Computed values

compound  system  method  remark  film thickness from the topmost atom of the uncoated substrate to the topmost atom of the monolayer, ignoring hydrogen [Å]
adsorbate-free W(110) surface  ordered monolayer of the amine C4H11N (R-NH2 → RNH2*, R = butyl), grafting density 4.72 molecules/nm², 1 per simulation cell  rev-vdW-DF2  this kind of calculation missed its lab check  6.9
clean (101) facet of anatase-phase TiO2  ordered monolayer of the carboxylic acid C12H24O2 (R-COOH → RCOO* + H*, R = undecyl, H* on a surface anion), grafting density 5.17 molecules/nm², 2 per simulation cell  rev-vdW-DF2  this kind of calculation missed its lab check  14.1
adsorbate-free Au(111) surface  ordered monolayer of the thiol C11H25NS (R-SH → RS* + ½ H2, R = 11-aminoundecyl), grafting density 5.49 molecules/nm², 2 per simulation cell  rev-vdW-DF2  this kind of calculation missed its lab check; without the metal adatoms that real thiolates bind; without the herringbone reconstruction  15.9
bare monoclinic HfO2(001)  ordered monolayer of the phosphonic acid C2H7O3P (R-PO(OH)2 → RPO3H* + H*, R = ethyl, H* on a surface anion), 3.79 molecules per nm², 1 per cell  rev-vdW-DF2  this kind of calculation missed its lab check  3.9
pristine (111) face of Cu2O  ordered monolayer of the carboxylic acid C7H5F9O2 (R-COOH → RCOO* + H*, R = 1H,1H,2H,2H-perfluorohexyl, H* on a surface anion), grafting density 2.15 molecules/nm², 2 per simulation cell  rev-vdW-DF2  this kind of calculation missed its lab check; a non-stoichiometric surface may be more stable; protons moved, so the layer isn't quite the equation's product; includes a rearrangement of the surface  6.9
adsorbate-free Cu(111) surface  ordered monolayer of the carboxylic acid C13H26O2 (R-COOH → RCOO* + ½ H2, R = dodecyl), grafting density 3.64 molecules/nm², 1 per simulation cell  rev-vdW-DF2  this kind of calculation missed its lab check  12.8
pristine (100) face of TiN  ordered monolayer of the phosphonic acid C12H27O3P (R-PO(OH)2 → RPO3* + H2, R = dodecyl), grafting density 3.74 molecules/nm², 1 per simulation cell  rev-vdW-DF2  this kind of calculation missed its lab check  13.4
hydroxylated α-Al2O3(0001) (15.3 bridging OH/nm²)  ordered monolayer of the silanetriol C12H25F3O3Si (O-H* + R-Si(OH)3 → O-Si(OH)2R* + H2O, R = 12,12,12-trifluorododecyl), grafting density 3.41 molecules/nm², 2 per simulation cell  rev-vdW-DF2  this kind of calculation missed its lab check; the silanes aren't cross-linked  12.7
α-cristobalite SiO2(101) surface with 4.9 single silanol groups per nm²  ordered monolayer of the aminosilane C16H37NSi (O-H* + R-SiMe2(NMe2) → O-SiMe2R* + HNMe2, R = dodecyl), grafting density 2.45 molecules/nm², 2 per simulation cell  rev-vdW-DF2  this kind of calculation missed its lab check  9.4